r2SCAN+rVV10 gives In₂SSe₂ monolayer, α-In₂Se₃ structure, sulfur-indium-selenium-indium-selenium from the bottom (the polar form is the one with its fourfold metal below, uniform polarization reversal at fixed lattice, starting with the fourfold metal below and sixfold above, s is the path length over all atoms) (remark: not checked against measurements) a central-anion displacement above the metal mid-height at s = 0.38 Å of 0.39 angstrom, a central-anion displacement above the metal mid-height at s = 0.77 Å of 0.36 angstrom, a central-anion displacement above the metal mid-height at s = 1.15 Å of 0.30 angstrom, a central-anion displacement above the metal mid-height at s = 1.54 Å of 0.22 angstrom, a central-anion displacement above the metal mid-height at s = 1.92 Å of 0.13 angstrom and a central-anion displacement above the metal mid-height at s = 2.3 Å of 0.05 angstrom.